First-principles data

- Gd3InO6 (R-3, No. 148): DFT (r2SCAN) mean free path above which phonons carry half of the heat at room temperature (Boltzmann transport, r²SCAN) 116.0 nm, four-phonon (4ph) share of scattering among the phonons responsible for heat transport at room temperature from the Peierls–Boltzmann equation in r2SCAN 2.8 %
- FeCoB2 (P21/m, No. 11): DFT (r2SCAN) atomic volume 7.8 Å3/atom